Computed values

r2SCAN with semicore states run on amorphous In-Zn mixed oxide with a molar In-to-Zn ratio of 1:2, Zn atom (bonded to 4 O at 1.94 to 2.02 Å), pristine, quenched model 7 (remark: such values missed their lab check; a learned potential made the glass) finished: C_Q (e²qQ/h) of ⁶⁷Zn = 25.1 MHz
DFT-r2SCAN run on alpha-quartz germanium dioxide in P3₁21, no. 152, silicon-hafnium pair (Si_Ge–Hf_Ge), net charge 0 e (remark: such values missed their lab check) finished: Ge 2p EB(defective) − EB(pristine) in the initial-state picture for an atom 4.3 Å from the defect centre = -0.17 eV, Ge 2p EB(defective) − EB(pristine) in the initial-state picture for an atom 4.6 Å from the defect centre = -0.01 eV, O 1s EB(defective) − EB(pristine) in the initial-state picture for an atom 4.6 Å from the defect centre = -0.09 eV
r2SCAN ΔSCF on HSE06 geometries run on SiO2 on the polar faces of 4H-SiC (model 4), Si atom (bonded to 3 C at 1.84 to 1.87 Å and 1 O at 1.85 Å; bonded to the added O; 3.3 Å into the 4H-SiC from the interface at the Si face (0001) of 4H-SiC) at a regular C-C bond with added O (charge +2; 0.9 Å into the 4H-SiC from the interface at the Si face (0001) of 4H-SiC) in a stack (remark: atoms' shifts narrowly missed their lab check; one small model of the interface; atoms move off their sites; the passivant doesn't stay bonded at the defect; a bond of the stack has broken; the named bond stays whole, and another breaks; the frozen core made Si's shifts 12% too large in test molecules) finished: Si 2p binding energy shift with respect to the average in the interior of defect-free 4H-SiC = 1.94 eV
G0W0@ωB97X-D3(BJ)//ωB97X-D3(BJ) run on gaseous SiMe2(OMe)2, name: dimethoxydimethylsilane (remark: not checked against measurements) finished: negative of the energy of occupied level 14 relative to vacuum, counted from the highest, degenerate levels grouped = 22.2 eV, negative of the energy of occupied level 15 relative to vacuum, counted from the highest, degenerate levels grouped = 22.4 eV, negative of the energy of occupied level 16 relative to vacuum, counted from the highest, degenerate levels grouped = 23.1 eV, negative of the energy of occupied level 17 relative to vacuum, counted from the highest, degenerate levels grouped = 31.0 eV
DD-PBE0 on HSE06 geometries run on HZO (HfZrO₄) in Pc, no. 7, tantalum-lanthanum pair (Ta_Hf–La_Hf), polar orthorhombic phase, Hf and Zr in alternate (001) planes, charge +1, spin 1/2, about C1 symmetry, nucleus: La with 8 O at 2.29 to 2.96 Å, part of the defect, 2.32 Å from the atom with the most spin (remark: a lower, rearranged state exists; the isotropic part lacks core polarization) finished: ¹³⁹La Fermi contact hyperfine coupling = 106 MHz, axial component T of the ¹³⁹La A-tensor (A∥ = a_iso + 2T) = 48.1 MHz
LAK on r2SCAN geometries run on amorphous Ga-Zn oxide (Ga:Zn = 1:2), Ga atom (bonded to 4 O; 3.34 Å from the defect) at an O vacancy (charge +2; the missing O was bonded to 1 Ga and 2 Zn; nearest metals Zn at 2.1 Å, Zn at 2.1 Å, Ga at 2.5 Å, Zn at 2.9 Å and Zn at 3.3 Å) (remark: such values missed their lab check; a learned potential made the glass; includes a lasting rearrangement of the glass) finished: quadrupole interaction constant C_Q of the ⁷¹Ga nucleus = 8.1 MHz
RPBE//r2SCAN+rVV10 run on non-crystalline InGaZnO₄ with 6.9 surface OH per nm², reaction O-WCl4* + H2O → O-WCl3(OH)* + HCl (co-reactant's ligand exchange; following O-H* + WCl5 → O-WCl4* + HCl; the grafted W is bonded to one O and one OH of the surface), A = 1.16 nm² per surface cell (remark: not checked against measurements; one patch of a glass that a learned potential made; the reference surface relaxed to a lower form; the starting fragment isn't quite the equation's) finished: adsorption energy prior to reaction, negative for binding = -0.29 eV
DFT-HSE06 run on rutile titanium dioxide in P4₂/mnm, no. 136, substitutional copper impurity at the titanium site, spin state with total moment 1 μB for defect charge -2 and 0 μB for defect charge -3 (remark: depends on the cell's size) finished: ε(-2/-3) − Ev = 2.88 eV, Ec − ε(-2/-3) = 0.54 eV